DFT results

cubic GaCo3 (space group Fm-3m) by LDA (VWN) → magnetic moment 0.98 μ_B/atom
pyrite-type manganese ditelluride by LDA (VWN) → electronic DOS in a window of about ±0.4 eV centered on the Fermi energy 0.866 states/eV per atom, max. atomic spin moment m_s 4.026 μB [expt.: ordered moment 5 μB (pyrite, for Mn)]
coesite (SiO2) (space group C2/c), +2% biaxial strain in the (100) plane, other dimensions held by non-SCC DFTB (tight binding) → elastic strain energy 7.862 meV atom⁻¹, average in-plane stress (σ_xx + σ_yy)/2 (tensile > 0) 5.921 GPa
monoclinic CuAuK4AsP (space group Cm), at 2 GPa by DFT-HSE06 → electron effective mass 0.35 m₀
Ta2GaSe2 (space group R-3m) by r2SCAN+D3(BJ) → electronic DOS in a window of about ±0.2 eV centered on the Fermi energy 0.426 states/eV per atom
rhombohedral GaIn7P5Sb3 (space group R3m) by DFT-PBEsol → min. optical phonon freq. at Γ (imag. as negative) 21.78 1/cm
orthorhombic CdCu2SiTe4 (space group Ama2) by DFT-PBEsol (remark: doubtful: the gap is so narrow that the bands may be inverted) → electron effective mass 0.07 m₀
Ti4Ni5Ga (space group P4/mmm) by DFT-HSE06 (remark: doubtful: it includes the strain energy of another functional's geometry) → E_form -0.36 eV atom⁻¹
orthorhombic In4NSb3 (space group Pmm2) by DFT-r2SCAN → power reflection coefficient at 589 nm 34.53 %, refractive index at 589 nm 3.599, k at 589 nm 0.917, refractive index at 193 nm 0.966, k at 193 nm 2.156
monoclinic NiPdFeCo (space group P2/m) by SevenNet-0 (machine-learned potential) → E_form 0.06 eV atom⁻¹
monoclinic Bi2Ba2O5 (space group P21/c) by DFT-PBEsol → median ħω of optical transitions 5.892 eV
AuSnSb (space group F-43m) by sX-LDA → V/N 25.4 Å^3/atom
tetragonal Zn6AuNiRh4 (space group I4/mmm) by DFT (LDA) → electronic DOS in a window of about ±0.4 eV centered on the Fermi energy 0.464 states/eV per atom
orthorhombic Al4PAsSb2 (space group Amm2), at 1 GPa by MACE-MPA-0 (machine-learned potential) → bulk modulus 71 GPa
tetragonal Zn5TiZr4 (space group P4/mmm) by DFT (LDA) (remark: doubtful: it includes the strain energy of another functional's geometry) → E_form -0.27 eV atom⁻¹
rhombohedral LaHAt2 (space group R3m) by rev-vdW-DF2 (remark: without LO-TO splitting) → maximum zone-center phonon frequency (no LO-TO splitting) 852 1/cm
orthorhombic Ni5Fe2Mn (space group Cmmm) by DFT-PBEsol → lattice parameter along the a axis 4.964 Å, cell length b 6.989 Å, lattice constant c 4.980 Å, density 8.845 g/cm³, nearest-neighbor distance averaged over all atoms 2.470 Å
GeSi5N8 (space group I-4) by vdW-DF3-opt2 → calculated direct band gap 3.632 eV
RaN2 (space group C2/c), -0.75% biaxial strain in the (010) plane by DFT-PBEsol → electronic DOS in a window of about ±0.2 eV centered on the Fermi energy 0.559 states/eV per atom, elastic strain energy 0.732 meV atom⁻¹, average in-plane stress (σ_xx + σ_yy)/2 (tensile > 0) -0.632 GPa
Ca2RuCoSn4 (space group Amm2), +1% biaxial strain in the (001) plane by DFT-HSE06 → calculated E_gap 0.00 eV
tetragonal Al2NiCo (space group I4/mmm) by PBEsol+DMFT → largest persistent d-electron local moment in the paramagnet 0.291 μB, highest instantaneous on-site magnetic moment of the d electrons 1.335 μB, quasiparticle mass enhancement 1/Z 1.427
rhombohedral UNaO4 (space group R-3m), +3.6% biaxial strain in the (0001) plane, other dimensions held by DFT-PBEsol (remark: without LO-TO splitting) → maximum zone-center phonon frequency (no LO-TO splitting) 750 1/cm
monoclinic Pt4Sr5 (space group C2/m) by DFT-PBEsol → E_form -0.67 eV atom⁻¹
hexagonal Al3NiCuIrY3 (space group P-62c) by DFT (LDA) (remark: doubtful: it includes the strain energy of another functional's geometry) → ΔE vs. P-6 order 3.899 meV atom⁻¹